Computed values

According to r2SCAN ΔSCF on r2SCAN+rVV10 geometries, a P atom (in ClOP; bonded to O and Cl, and to 2 O of the surface) of the adsorbed product of the step O-H* + O-POCl2* → (O)2POCl* + HCl (earlier: POCl3 binds at O-H and loses Cl as HCl) on a-SiO2 with OH coverage of 4.1 nm⁻² (areal coverage of 0.69 per square nanometer) (remark: its lab check passed, but had no case like this; one small patch, and a learned potential made the glass; the surface is metastable, as it has a lower form; the product may have lower forms) has a P 2p3/2 binding energy (referenced to the vacuum level of the adsorbate-free surface, calibrated to one measured line) of 140.74 eV.